{"formula": "cubic Ru1 Ti1", "sg": "Pm3̄m, #221", "case": "Ru-site Y, rich limits set by the pure elements or spontaneous vacancies, ignoring other compounds", "xc": "r²SCAN", "remark": "not checked against measurements; may not be converged with the cell's size", "Y impurity formation energy in the Ru-rich limit, referenced to bulk Y [eV]": 4.77, "Y impurity formation energy in the Ti-rich limit, referenced to bulk Y [eV]": 3.07}
{"formula": "amorphous ZrSiO4", "case": "one Ar atom, at one cell's lowest site, centred 2.8 Å from the nearest atom of the undisturbed glass, closest contact Ar to O 2.91 Å", "xc": "PBE0-D3(BJ) on r2SCAN+rVV10 geometries", "remark": "not checked against measurements; a learned potential made the glass", "E_sol (vs. free gas, < 0 if bound) [eV]": -0.07}
{"formula": "tetragonal dititanium nitride (Ti₂N)", "sg": "P4₂/mnm, #136", "case": "one Ar atom captured by the Ti monovacancy, Ar next to 4 N and 5 Ti, including the vacancy's formation, Ar taken from Ar gas, removed Ti referred to the pure element", "xc": "RPBE on rescaled r2SCAN geometries", "remark": "not checked against measurements", "heat of solution without zero-point correction [eV]": 8.33, "solution energy with zero-point vibrational energy (ZPVE) evaluated at the r2SCAN level [eV]": 8.37}
{"formula": "orthorhombic nickel monosilicide (NiSi)", "sg": "Pnma, #62", "case": "Ni-site Hf", "xc": "r²SCAN", "remark": "not checked against measurements", "dissolution energy of Hf with elemental bulk Hf and Ni as reference states [eV]": 2.36}